Compound  Space group  Case  Method  Remark  Result
gas-phase reaction CH3C(CH3)O → CH3C(CH2)O + H  -  -  a collision-limit estimate on ωB97M(2)//PBE0-D3(BJ) with Lindemann falloff  not checked against measurements  log10 of the upper-bound first-order rate constant (s⁻¹) at 300 °C under 100 Pa of N₂ -20.1
P42/nmc tetragonal HfO₂, Sc on 6.25% of cation sites, compensating O vacancies on 1.56% of O sites  -  fully relaxed Hf₃₀Sc₂O₆₃ supercell, one special quasi-random structure  r²SCAN  the same calculation in r2SCAN+rVV10 missed its lab check; the tetragonal cell is distorted, and is tetragonal only on average; functionals disagree widely  mean strain-clamped static permittivity, electronic plus ionic 34.1; lowest principal clamped static permittivity ε^S 20.2; intermediate principal low-frequency dielectric constant at constant strain, ionic plus electronic 33.9; largest principal static ε_r at constant strain 48.2
gallium nitride  -  phosphorus–nitrogen complex (P_N–Nᵢ), charge +1, atom: P with 2 N at 1.74 to 1.78 Å and 4 Ga at 2.11 to 2.67 Å, part of the defect  PBEsol ΔSCF on r2SCAN geometries  such values missed their lab check, which had only other elements  P 2p core-level shift with respect to P_Ga in the +2 charge state -3.72 eV
pristine NiAl(110)  -  I atom (bonded to 2 Ni and 2 Al of the surface) of reacted TiI4 (split into I3Ti (on Ni) and I (on Al and Ni)), 1.08 nm⁻² coverage  r2SCAN+rVV10  other products may be lower  shortest I(adsorbate)–Ni(surface) bond length 2.63 Å; maximum I–Ni bond distance to the substrate 2.67 Å; shortest I(adsorbate)–Al(surface) bond length 2.95 Å; maximum I–Al bond distance to the substrate 2.96 Å; height h above the top non-H atom of the adsorbate-free slab 2.1 Å
gaseous SnF4(OH2)⁺  -  doublet, in loosely held pieces, cation of: aquatetrafluorotin  ωB97X-D3(BJ)  DFT may falsely share the charge between the ion's pieces  net atomic charge of tin in the Hirshfeld scheme 1.10 e; lowest Hirshfeld partial charge on any F atom -0.20 e; Hirshfeld charge of the most positive fluorine atom -0.14 e; Hirshfeld N_α − N_β for the Sn atom 0.00; Hirshfeld spin population per F atom 0.00
α-quartz SiO2(0001) with 9.7 geminal silanols per nm²  -  etch step (*O)SiCl3 + HF(g) → *OH + SiCl3F(g) (HF breaking the last Si-O back bond; once the site has reacted with 1 HCl), 1.44 nm² cell  r2SCAN+rVV10  this method missed its lab check on barriers; a higher saddle may lie on the way  energy barrier from the adsorbed reactants to the transition state 1.31 eV; E_TS (relative to separated reactants) 0.83 eV; E(TS) − E(adsorbed products) 1.78 eV
amorphous HfO2 with 6.7 OH per nm²  -  reaction Hf(NMe2)4 → HfC8H24N4(H)* (in which the surface's O-H bond parts, with what it took from the surface in brackets; Hf(NMe2)4 = tetrakis(dimethylamido)hafnium) at a full inhibitor layer of aniline (bound by aniline + OH* → C6H6N* + H2O; 4.2 per nm²), less one molecule per cell,, 1.19 nm² cell, gas at 10 Pa  transition-state theory on ωB97M-V//r2SCAN+rVV10  not checked against measurements; from a constrained structure, not a true saddle; one patch of a glass that a learned potential made; the product can fall back, so it assumes a further step that takes 1 s; with estimated vibrations  log10 of the net turnover frequency in s⁻¹ at 150 °C, neglecting competing reactions -5.7; log10 of the net turnover frequency in s⁻¹ at 250 °C, neglecting competing reactions -8.6; log10 of the net turnover frequency in s⁻¹ at 350 °C, neglecting competing reactions -10.6
β-silicon nitride  P6₃/m, no. 176  nitrogen-on-silicon antisite (N_Si), overall spin moment 1 μB when the defect charge is 0, 0 μB when it is -1, metastable arrangement when it is 0  HSE  such energies were too low in their lab check  E_em^vert (e⁻ capture, initial q = 0) 3.17 eV; vertical defect-to-conduction-band transition energy, initial charge -1 4.90 eV; E_em for hole capture at q = -1 (vertical, if radiative) 0.87 eV; vertical photoionization energy for hole emission from charge state 0 2.60 eV